Si-I, substitutional Ta (Ta<sub>Si</sub>), charge -1, spin 1, about Td symmetry, nucleus: Si with 4 Si at 2.36 Å, 8.05 Å from the atom with the most spin, mean of 24 alike by r2SCAN on HSE06 geometries (remark: the isotropic part lacks core polarization) => ²⁹Si isotropic hyperfine coupling constant -1.10 MHz, anisotropic part b of the silicon-29 hyperfine interaction (where A∥ = a + 2b) -0.05 MHz
bare Ru(0001) versus amorphous SiO2 with 4.1 OH per nm², initial uptake of tricarbonyl(trimethylenemethane)ruthenium after the inhibitor benzotriazole (100 Pa; a layer with a one-molecule gap in each cell wherever it stays), precursor at 10 Pa by transition-state theory on optB88-vdW//r2SCAN+rVV10 (no better than guessing on published processes) (remark: r2SCAN+rVV10 missed its lab check on sticking probabilities; first steps on ideal surfaces, not a film's selectivity; one patch of a glass that a learned potential made; the limits are for a further step that takes 1 s or no time; the reference surface relaxed to a lower form; the slab has a lower form; this approach missed its lab check on selectivity; uptake on Ru(0001) may be too high; uptake on SiO2 may be too low) => lower bound on log10 of the ratio of uptake rates, Ru(0001) to SiO<sub>2</sub>, at 350 °C 9.8, upper end of the range of log10(rate on Ru(0001) / rate on SiO<sub>2</sub>) for uptake at 350 °C 11.3
the reaction SiH2OCH3* → CH3O* + SiH2* on Si-terminated NbSi2(10-12) by RPBE//rev-vdW-DF2 (remark: the surface itself rearranges) => activation barrier relative to the adsorbed reactant 0.17 eV
gaseous CoI3⁻, quartet, anion of: cobalt triiodide by ωB97X-D3(BJ) => harmonic frequency ω_1 (of 6 modes, lowest first) 41 1/cm, harmonic frequency ω_2 (of 6 modes, lowest first) 42 1/cm, harmonic frequency ω_3 (of 6 modes, lowest first) 80 1/cm, harmonic frequency ω_4 (of 6 modes, lowest first) 139 1/cm, harmonic frequency ω_5 (of 6 modes, lowest first) 263 1/cm, harmonic frequency ω_6 (of 6 modes, lowest first) 263 1/cm